According to DFT-r2SCAN, the (01-12) facet of NbLiO3 (space group R3c, No. 161) (LiNbO3-type, 18.7 Å thick slab, relaxed (1×1) surface cell, cleaved between atomic layers 0.98 Å apart, opposite faces Li- and O-terminated, topmost Li atom of the Li-terminated face) (remark: may depend on the slab's thickness) has an outward displacement from the bulk site of -0.18 Å, a lateral displacement from the bulk site of 0.36 Å, a Bader charge of 0.91 e and a shortest Li-O distance of 1.868 Å.
According to rev-vdW-DF2 on r²SCAN+rVV10 geometries, the reaction Hf-O + NH3 → Hf-NH2 + H-O of one molecule with one Hf-O bond in HfO2 in the amorphous state (scission of a representative 2.25 Å bond, with 6 O around the attacked hafnium and 3 Hf around the leaving oxygen, whose other bonds lie 106° and 140° from it) (remark: barely checked against measurements; a learned potential made the glass; other bonds change too; probably about 0.2 eV too low, to judge by coupled cluster on molecules; the search is unsure in glasses with a metal; the attacked bond doesn't fully break) has a transition-state energy (relative to the free gas and the empty glass) of 2.58 eV.
According to DFT-PBEsol, Si-doped Σ3 (111)[1-10] symmetric tilt grain boundary in bcc W (area per solute atom of 0.70 nm²) (remark: only its sign in r2SCAN was checked against measurements) has a Rice-Wang change in the work of separation per solute atom (negative if embrittling) (solute left where the cleavage finds it) of -0.49 eV.
At the RPBE//rev-vdW-DF2 level, SiH2Cl2(ads) → SiHCl2(ads) + H(ads) on CoSi(100) with mixed Co/Si termination (remark: not checked against measurements) shows a reaction energy (each species adsorbed separately) of 0.02 eV.
According to DFT-PBEsol, LiAg (space group I41/amd) (r2SCAN structure) (remark: the lattice has imaginary phonons at 295 K in one or more functionals) has a ballistic conductance per area (across the (001) plane) of 0.714 ×10¹⁵ S/m², a ballistic conductance per area (across the (100) plane) of 0.673 ×10¹⁵ S/m², a ballistic conductance per area (across the (110) plane) of 0.720 ×10¹⁵ S/m², a ballistic conductance per area (across the (101) plane) of 0.703 ×10¹⁵ S/m² and a ballistic conductance per area (across the (111) plane) of 0.690 ×10¹⁵ S/m².
According to r²SCAN+rVV10, the reaction O-AlMe(OiPr)* → O-AlHMe* + Me2C=O (β-hydride elimination; following O-H* + AlMe2(OiPr) → O-AlMe(OiPr)* + CH4; the grafted Al is bonded to one O and one OH of the surface) on α-cristobalite SiO2(101) with 4.9 single silanols per nm² (1.63 nm² cell) has a length of the new Al-H bond in the product of 1.61 Å.
According to RPBE, Al (space group Fm-3m, No. 225) ((111) equi-biaxial tensile straining with free Poisson relaxation perpendicular to the plane) has a mean in-plane true stress (at 0.8% biaxial strain) of 0.93 GPa, a mean in-plane true stress (at 2% biaxial strain) of 2.12 GPa, a mean in-plane true stress (at 4% biaxial strain) of 3.67 GPa, a mean in-plane true stress (at 6% biaxial strain) of 4.79 GPa, a mean in-plane true stress (at 8% biaxial strain) of 5.46 GPa and a mean in-plane true stress (at 10% biaxial strain) of 5.87 GPa.
At the harmonic transition-state theory on RPBE//rev-vdW-DF2 level, CHCHCHCH(CH)O* + O* -> CHCHCHCH(C)O* + OH* on Mo (111) shows a log10 of the forward rate constant in s⁻¹ (200 °C, per site at unit coverages) of 5.2, a log10 of the forward rate constant in s⁻¹ (300 °C, per site at unit coverages) of 6.6, a log10 of the forward rate constant in s⁻¹ (400 °C, per site at unit coverages) of 7.6 and a log10 of the backward rate constant in s⁻¹ (300 °C, per site at unit coverages) of 4.0.
According to r²SCAN+rVV10, a suspended 6-cation-layer-thick TiO2 membrane cut parallel to the (112) plane of anatase (I41/amd) (1 HF adsorbed on each surface per 29 Å² cell) (remark: not checked against measurements) has a surface energy (mean of both faces, relative to the crystal and free HF at 0 K) of 0.23 J/m2 and an energy change from the bare film (per HF taken up, negative if favorable) of -1.728 eV.
According to r²SCAN+rVV10, the polar Pca2₁ phase of ZrO2 with 9.38 cat.% Y and 9.38 cat.% V (zero pressure, one Zr26Y3V3O64 SQS) (remark: the polar phase is strongly distorted) has a density of 5.758 g/cm³ and an effective polar phonon frequency of 238 cm-1.
At the LDA on r²SCAN geometries level, [0001](11-20) slip in HfB2 (space group P6/mmm, No. 191) (glide plane in the 1.57 Å interlayer gap) (remark: not checked against measurements) shows a unstable stacking fault energy (also relaxed sideways) of 3840 mJ/m².
According to r²SCAN+rVV10, an N atom (bonded to 3 C and Al) of intact adsorbed AlH3(NMe3) on O-precovered Ru(0001) (0.25 ML, hcp sites, 2×2) (adsorbed at an areal density of 0.99/nm²) (remark: at best metastable, as a reacted form is lower) has a bond length N-C of 1.47 Å, a bond length N-Al of 2.14 Å and a height above the adsorbate-free surface's top heavy atom of 2.9 Å.
According to DFT-PBEsol, the band of the Ge-H stretch of GeH bonded to three Ge (one mode per cell) at the reacting site before the step PH3(g) → PH2* + H* (at two bonded surface atoms (bare Ge and bare Ge)) on H-terminated Ge(110) (apart from the reaction site) (1.4 nm² supercell) has a mean length of the stretching bonds of 1.558 Å.
According to DD-r²SCAN + one-dimensional multiphonon theory with HSE06 coupling, Zr-site Re in monoclinic ZrO2 (total spin moment of 0 μB in the +3 charge state and 1 μB in the +2 charge state) (remark: the host also self-traps holes; the repulsion is overstated; such values missed their lab check badly, and real capture can be far faster) has a direct multiphonon capture cross-section at 300 K (hole capture at charge +2) of 7e-24 cm².
According to HSE06 (relaxed in HSE06) + transition-state theory with r²SCAN prefactors, an O vacancy binding two H atoms in amorphous In-Ga-Zn-O (In:Ga:Zn = 3:1:2) (mean value over the sites) (remark: a learned potential made the glass; not checked against measurements; in r2SCAN it would probably ionise first at some sites; a larger cell would probably lower r2SCAN's barrier at some sites) has a log10 of the lowest-barrier hop's rate per second (charge 0, from two H on metals to one H on metal and a hydroxyl, at 100 °C) of -1.6, a log10 of the lowest-barrier hop's rate per second (charge 0, from two H on metals to one H on metal and a hydroxyl, at 250 °C) of 2.5 and a log10 of the lowest-barrier hop's rate per second (charge 0, from two H on metals to one H on metal and a hydroxyl, at 400 °C) of 4.9.
At the LC-ωPBE-D3(BJ)/SMD//B3LYP-D4 level, OH⁻ attack on a GeH(OH)2-SiH3 cluster representing SiGe with Ge–Si bond rupture in aqueous medium (extra explicit waters: 3, etchant: 1 M, mechanism: associative) (remark: this method missed its lab check; ωB97M-V's barriers for Ge and SiGe are far above those from measured etch rates) shows a Gibbs energy barrier at 25 °C (largest rise from the reactants or any minimum reached first) of 97.9 kJ/mol and a log10 of the Eyring rate per bond in s⁻¹ (25 °C, 1 mol/L of etchant) of -4.4.
At the scalar-relativistic ωB97M-V level, an isolated neutral C–Ga atom pair (lowest state found, referenced to the free atoms) (remark: not checked against measurements) shows an interaction energy (0.125 Å apart) of 8950.6 eV, an interaction energy (0.15 Å apart) of 6462.1 eV, an interaction energy (0.2 Å apart) of 3661.7 eV, an interaction energy (0.25 Å apart) of 2271.6 eV, an interaction energy (0.3 Å apart) of 1518.5 eV and an interaction energy (0.35 Å apart) of 1068.9 eV.
At the DFT-r2SCAN level, Sc-site Li in L12 ScAl3 (remark: not checked against measurements) shows a relaxation volume of -2.5 Å³, a slope of the formation energy with tensile biaxial strain in the (001) plane of 23 meV/% and a slope of the formation energy with tensile strain under uniaxial stress along [100] of 10 meV/%.
At the rev-vdW-DF2 level, CoCl2 adsorbed on Al/Co-terminated CoAl(110) (remark: this method missed its lab check) shows an adsorption energy (negative if bound) of -3.05 eV and a formation energy (against Co(s), HCl(g) and H2(g)) of -1.55 eV.
According to r²SCAN + a Boltzmann size-effect model, Pt2CuIn (space group P4/mmm) ((100) top surface, current along [001], single crystal with fully diffuse surfaces) (remark: not checked against measurements; its bulk resistivity comes from a calculation that missed its lab check) has a square-wire resistivity at 295 K (5 nm wide) of 23.2 μΩ cm, a square-wire resistivity at 295 K (10 nm wide) of 14.4 μΩ cm and a square-wire resistivity at 295 K (20 nm wide) of 9.82 μΩ cm.
At the r²SCAN+rVV10 level, Y-Mo co-doped m-ZrO2 (P21/c), 12.5 cat% Y and 6.25 cat% Mo (zero pressure, one Zr26Y4Mo2O64 SQS) shows a density of 5.792 g/cm³ and an effective polar phonon frequency of 334 cm-1.
At the DFT-r2SCAN level, an extra N atom in amorphous WSi2 (in one cell, at the highest saddle of the easiest endless path, with nearby atoms Si 1.79, Si 1.83, W 2.13, W 2.16 Å away) (remark: a learned potential made the glass; no mode is imaginary here, as the unstable one also moves the host) shows a vibrational frequency of N in the fixed host (lowest of three modes) of 81 cm⁻¹, a vibrational frequency of N in the fixed host (middle of three modes) of 594 cm⁻¹ and a vibrational frequency of N in the fixed host (highest of three modes) of 694 cm⁻¹.
At the r²SCAN+SOC level, Ni2HfSi2 (space group I4/mmm, No. 139) (remark: not checked against measurements) shows a squared Drude plasma energy (along a) of 22.6 eV² and a squared Drude plasma energy (along c) of 44.2 eV².
According to LAK on r²SCAN geometries, an H on metal at an O vacancy holding one H (charge +1) in amorphous phase of In-Ga-Zn-O with 5:1:6 cation stoichiometry (remark: such values missed their lab check, which had only other elements; a learned potential made the glass; some sites include a lasting rearrangement of the glass) has a size of the quadrupole coupling C_Q of ²H (mean over 12 sites) of 0.056 MHz, a size of the quadrupole coupling C_Q of ²H (lowest of 12 sites) of 0.036 MHz, a size of the quadrupole coupling C_Q of ²H (highest of 12 sites) of 0.083 MHz and a scatter (1σ) of the size of the quadrupole coupling C_Q of ²H (over 12 sites) of 0.014 MHz.
According to r²SCAN-D4/SMD//B3LYP-D4 with 12 explicit outer waters, the acid dissociation C2HO4⁻ ⇌ C2O4²⁻ + H⁺ in aqueous solution (ligand, in any protonation state: oxalate) (remark: the method's mean absolute error on like measurements is 2.0 log units) has a pKa at 25 °C of 3.2.
According to RPBE, a 3-atom Ru cluster on TiN(111), with a full layer of O in the places of the next N (lowest form found, unreacted with the surface) (remark: the same calculation in r2SCAN+rVV10 missed its lab check; an idealized termination) has a binding energy per atom against isolated adatoms (positive if bound) of 0.75 eV, an energy per atom relative to the bulk metal of 3.12 eV and a binding energy per atom against free atoms (positive if bound) of 2.86 eV.
According to rev-vdW-DF2, CH3_ads → CH2_ads + H_ads on silicon-terminated tetragonal WSi2(112) (remark: not checked against measurements; the surface itself rearranges) has a reaction energy (each species adsorbed separately) of 0.41 eV.
According to r²SCAN-D4//ωB97X-D3(BJ), dissociative electron capture by gaseous BiBr3 to give BiBr2⁻ and atomic bromine (remark: not checked against measurements) has a thermochemical threshold energy at 0 K of 0.12 eV.
According to DD-PBE0 on HSE06 geometries, interstitial C next to interstitial H in 4H-SiC (space group P63mc) (4H polytype, charge 0, spin 1/2, about Cs symmetry, nucleus: Si with 4 C at 1.81 to 1.89 Å, 2.59 Å from the atom with the most spin, mean of 2 alike) has a net spin on the atom (in its Voronoi cell) of 0.033 electrons.
According to r²SCAN on r²SCAN+rVV10 geometries, reacted ZnEt2 (split into C2H5Zn (on N and Si) and C2H5 (on Si)) on clean β-Si3N4(0001) surface (adsorbed at an areal density of 0.67/nm²) (remark: the surface is metastable, as it has a lower form; other products may be lower) has a shift of the vacuum level by the adsorbate (relative to the adsorbate-free surface) of -0.67 eV.
At the RPBE-D3(0) on r²SCAN+rVV10 geometries level, one S atom on free-standing monolayer h-BN with a divacancy (remark: r2SCAN+rVV10 missed the one such barrier measured; bonds of the sheet break open; the top is no saddle, but the path's highest minimum; only between two bound sites, not for getting free; leaving the opening costs more; partly strain, at r2SCAN+rVV10's lattice constant) shows a barrier to pass through the sheet from where it lands of 0.00 eV.
According to DFT-r2SCAN, an O atom (bonded to 2 In, 1 Ga and 1 Zn; 2.50 Å from the defect) at an O vacancy (charge +2; the missing O was bonded to 1 In, 1 Ga and 2 Zn; nearest metals Zn at 2.0 Å, Ga at 2.1 Å, Zn at 2.1 Å, In at 2.9 Å and Zn at 3.1 Å) in amorphous InGaZnO4 of low density (4.75 g/cm³) (remark: such values missed their lab check; a learned potential made the glass; the sign means little, as η is near 1) has a quadrupole coupling C_Q of ¹⁷O of 1.61 MHz and a field-gradient asymmetry η of 0.91.